Computed values

Formula, Case, Theory, Remark, Result
bare Ge(100) p(2×2) surface with tilted dimers, "Si atom (in C4H13N2Si; bonded to H and 2 N, and to Ge of the surface) of the adsorbed product of the step SiH(NMe2)3 → SiH(NMe2)2* + NMe2*, coverage 0.78 per nm²", PBEsol ΔSCF on r²SCAN+rVV10 geometries, "its lab check passed, but had no case like this; the product may have lower forms", "Si 2p3/2 core-level binding energy (CLBE, from the surface's pre-adsorption vacuum level, aligned to one measured peak) 105.71 eV"
"clean NiSi(010) (Pnma setting, b the shortest axis)", "surface Si atom (bonded to 4 Ni and Si, and to N of the adsorbate; 0.1 Å above the adsorbate-free surface's top heavy atom; one of 2 alike) beside intact adsorbed Hf(NMe2)4, coverage 0.44 per nm²", RPBE ΔSCF on r²SCAN+rVV10 geometries, "its lab check passed, but had no case like this; the thin slab distorts; the surface is metastable, as it has a lower form; partly dissociated, with a bond stretched by over 18%", "E_B(Si 2p3/2) (E_F = 0, calibrated to one experimental line) 99.76 eV; Si 2p3/2 binding energy shift relative to the substrate peak 0.08 eV"
β-Si3N4(0001) with 6.0 NH2 and 6.0 NH per nm², "Si atom (in H5N2Si; bonded to 2 H and N, and to N of the surface) of the adsorbed product of the step N-SiH2Cl* + N2H4 → N-SiH2(NHNH2)* + HCl (earlier: SiH2Cl2 binds at N-H and loses Cl as HCl), coverage 0.67 per nm²", r²SCAN ΔSCF on r²SCAN+rVV10 geometries, "its lab check passed, but had no case like this; the product may have lower forms", "Si 2p3/2 core-level binding energy (CLBE, from the surface's pre-adsorption vacuum level, aligned to one measured peak) 105.22 eV; Si 2p3/2 binding energy shift relative to the substrate peak 0.55 eV; Si 2p3/2 initial-state shift vs. the substrate line 0.01 eV; Si 2p3/2 final-state shift vs. the substrate line 0.54 eV"
"uncovered (100) face of Si0.5Ge0.5, reconstructed into asymmetric dimers with primitive (2×2) periodicity", "surface Si atom (bonded to Si and 2 Ge, and to C of the adsorbate; 0.7 Å below the adsorbate-free surface's top heavy atom) beside intact adsorbed CO, coverage 0.82 per nm²", r²SCAN ΔSCF on r²SCAN+rVV10 geometries, one random arrangement of the alloy, "Si 2p3/2 core-level binding energy (CLBE, from the surface's pre-adsorption vacuum level, aligned to one measured peak) 104.86 eV; Si 2p3/2 binding energy shift relative to the substrate peak 0.65 eV; Si 2p3/2 initial-state shift vs. the substrate line 0.39 eV; Si 2p3/2 final-state shift vs. the substrate line 0.26 eV"
(101) face of alpha-cristobalite SiO2 carrying 4.9 hydroxyls per square nanometre as single silanols, "Si atom (in C6H18BiClSbSi2; bonded to 3 C and Sb; one of 2 alike) of the adsorbed product of the step O-BiCl2* + Sb(SiMe3)3 → O-BiCl(Sb(SiMe3)2)* + SiMe3Cl (earlier: BiCl3 binds at O-H and loses Cl as HCl), coverage 0.61 per nm²", HSE06 ΔSCF on r²SCAN+rVV10 geometries, "its lab check passed, but had no case like this; the product may have lower forms; less sure, as electrons probably drifted into a level that the hole pulls down", "Si 2p3/2 core-level binding energy (CLBE, from the surface's pre-adsorption vacuum level, aligned to one measured peak) 105.42 eV; Si 2p3/2 binding energy shift relative to the substrate peak -3.27 eV"
clean Si(111)-(2×2) adatom–rest-atom surface, "Si atom (in ClH2Si; bonded to 2 H and Cl, and to Si of the surface) of reacted SiH2Cl2 (split into ClH2Si (on Si) and Cl (on Si)), coverage 0.65 per nm²", HSE06 ΔSCF on r²SCAN+rVV10 geometries, "its lab check passed, but had no case like this; the real surface's full reconstruction is left out; other products may be lower", "Si 2p3/2 core-level binding energy (CLBE, from the surface's pre-adsorption vacuum level, aligned to one measured peak) 105.79 eV; Si 2p3/2 binding energy shift relative to the substrate peak 1.69 eV"
"hydroxylated β-Ga2O3(010) (5.8 terminal OH/nm², 5.8 bridging OH/nm²)", "Si atom (in Cl5Si2; bonded to 2 Cl and Si, and to 2 O of the surface) of the adsorbed product of the step O-H* + Si2Cl6 → O-Si(SiCl3)Cl2* + HCl (SiCl3 = trichlorosilyl), coverage 0.73 per nm²", HSE06 ΔSCF on r²SCAN+rVV10 geometries, "its lab check passed, but had no case like this; the product may have lower forms", "Si 2p3/2 core-level binding energy (CLBE, from the surface's pre-adsorption vacuum level, aligned to one measured peak) 107.49 eV"
"hydroxylated m-ZrO2(-111) with 2.3 terminal OH, 2.3 bridging OH and 2.3 H2O per nm²", "Si atom (in SiH3; bonded to 3 H, and to O of the surface) of the adsorbed product of the step O-H* + SiH3(NiPr2) → O-SiH3* + HNiPr2, coverage 0.75 per nm²", r²SCAN ΔSCF on r²SCAN+rVV10 geometries, "its lab check passed, but had no case like this; the product may have lower forms", "Si 2p3/2 core-level binding energy (CLBE, from the surface's pre-adsorption vacuum level, aligned to one measured peak) 106.05 eV"
bare (001) surface of C54-TiSi2, "surface Si atom (bonded to 4 Ti and 2 Si, and to Si of the adsorbate; level with the adsorbate-free surface's top heavy atom; one of 2 alike) beside intact adsorbed SiCl2, coverage 0.64 per nm²", PBEsol ΔSCF on r²SCAN+rVV10 geometries, "its lab check passed, but had no case like this; the thin slab distorts; the surface is metastable, as it has a lower form; at best metastable, as a reacted form is lower", "E_B(Si 2p3/2) (E_F = 0, calibrated to one experimental line) 99.33 eV; Si 2p3/2 binding energy shift relative to the substrate peak 0.17 eV"
bare Mo(110), "Si atom (bonded to H and Cl, and to 3 Mo of the surface) of intact adsorbed SiH3Cl, coverage 0.89 per nm²", r²SCAN ΔSCF on r²SCAN+rVV10 geometries, "its lab check passed, but had no case like this; at best metastable, as a reacted form is lower", "E_B(Si 2p3/2) (E_F = 0, calibrated to one experimental line) 100.71 eV"
bare AlN (10-10) substrate, "Si atom (in H7NSi3; bonded to 2 H and N, and to N of the surface; one of 2 alike) of reacted trisilylamine (split into H7NSi3 (on N) and 2 × H (on Al)), coverage 1.08 per nm²", r²SCAN ΔSCF on r²SCAN+rVV10 geometries, "its lab check passed, but had no case like this; other products may be lower", "Si 2p3/2 core-level binding energy (CLBE, from the surface's pre-adsorption vacuum level, aligned to one measured peak) 106.58 eV"
4H-SiC slab with a bare (11-20) face, "surface Si atom (bonded to 3 C, and to S of the adsorbate; 0.1 Å above the adsorbate-free surface's top heavy atom) beside reacted EtSH (split into C2H5S (on Si) and H (on C)), coverage 0.93 per nm²", PBEsol ΔSCF on r²SCAN+rVV10 geometries, "its lab check passed, but had no case like this; other products may be lower", "Si 2p3/2 core-level binding energy (CLBE, from the surface's pre-adsorption vacuum level, aligned to one measured peak) 105.47 eV; Si 2p3/2 binding energy shift relative to the substrate peak -0.10 eV"
adsorbate-free Rh (111) facet, "Si atom (bonded to H and 3 Cl) of intact adsorbed SiHCl3, coverage 1.01 per nm²", RPBE ΔSCF on r²SCAN+rVV10 geometries, "its lab check passed, but had no case like this; at best metastable, as a reacted form is lower", "E_B(Si 2p3/2) (E_F = 0, calibrated to one experimental line) 102.84 eV"
"O-covered Ir(111) (0.25 ML, fcc sites, 2×2)", "Si atom (bonded to 3 H, and to Ir of the surface) of intact adsorbed SiH3, coverage 0.98 per nm²", RPBE ΔSCF on r²SCAN+rVV10 geometries, "its lab check passed, but had no case like this; at best metastable, as a reacted form is lower", "E_B(Si 2p3/2) (E_F = 0, calibrated to one experimental line) 98.77 eV"
clean Si-Co-Si trilayer-terminated CoSi2(111), "surface Si atom (bonded to 3 Co and 3 Si, and to Ta of the adsorbate; level with the adsorbate-free surface's top heavy atom) beside intact adsorbed TaF5, coverage 0.91 per nm²", RPBE ΔSCF on r²SCAN+rVV10 geometries, "its lab check passed, but had no case like this; partly dissociated, with a bond stretched by over 18%", "E_B(Si 2p3/2) (E_F = 0, calibrated to one experimental line) 98.78 eV; Si 2p3/2 binding energy shift relative to the substrate peak -0.72 eV"
bare TiN(100), "Si atom (bonded to 3 H and N, and to N of the surface) of intact adsorbed SiH3(NMe2), coverage 0.86 per nm²", PBEsol ΔSCF on r²SCAN+rVV10 geometries, "its lab check passed, but had no case like this", "E_B(Si 2p3/2) (E_F = 0, calibrated to one experimental line) 101.48 eV"